DFT results

* Zr₄InC₂Se [P6̄m2, no. 187], neutral missing C atom, periodic cell with 32 atoms: MGGAC density of states within about 0.4 eV of the Fermi level 0.351 states/eV per atom
* Fe₄Pd₅ [I4/mmm, no. 139]: DFT-r2SCAN density of states within about 0.4 eV of the Fermi level 0.817 states/eV per atom, spin polarisation near the Fermi level -66.80 %, largest spin moment on one atom 3.311 μB
* MgGa5 [C2/m], neutral B interstitial, 36-atom cell: DFT (LDA) density of states within about 0.4 eV of the Fermi level 0.359 states/eV per atom
* MnPdCu4 [F-43m]: vdW-DF-cx density of states within about 0.4 eV of the Fermi level 0.478 states/eV per atom, spin polarisation near the Fermi level -19.73 %, largest spin moment on one atom 4.041 μB
* Nb₆RuIn [Pm3̄, no. 200], neutral Nb antisite on the Ru site, periodic cell with 32 atoms: MS-B86bl density of states within about 0.4 eV of the Fermi level 0.741 states/eV per atom
* TaTi4C5 [I4/m]: DFT-PBEsol density of states within about 0.4 eV of the Fermi level 0.221 states/eV per atom
* ordered Sn₀.₃₇₅Ge₀.₅₆₂₅Si₀.₀₆₂₅ [Cm, no. 8], neutral missing Sn atom (site 6 of 6), periodic cell with 32 atoms: DFT-PBEsol (remark: doubtful: it relaxed to a cell whose proportions differ from the given one's by over 8%) density of states within about 0.4 eV of the Fermi level 0.237 states/eV per atom
* Sr₅Ge₃ [I4/mcm, no. 140], La atom occupying a Sr lattice site (4-fold site), 10% La doping: TM (remark: doubtful: the average over energy may be far from the value at the Fermi level itself, and can even change the other way) density of states within about 0.4 eV of the Fermi level 0.414 states/eV per atom
* Sc₂Pt₃CuSi₄ [P4̄m2, no. 115], neutral Sc antisite on the Pt site (5-fold site), periodic cell with 40 atoms: DFT-HSE06 density of states within about 0.4 eV of the Fermi level 0.337 states/eV per atom
* hexagonal NbB₂: BLYP density of states within about 0.4 eV of the Fermi level 0.337 states/eV per atom
* LaNiO2 [P4/mmm], Ba substituting for La, 1 in 8: DFT-r2SCAN density of states within about 0.4 eV of the Fermi level 0.104 states/eV per atom, spin polarisation near the Fermi level 57.08 %
* Rh3Ni [Pm-3m], Ag substituting for Ni, 1 in 8: DFT-r2SCAN density of states within about 0.4 eV of the Fermi level 1.096 states/eV per atom, spin polarisation near the Fermi level -25.12 %, largest spin moment on one atom 1.030 μB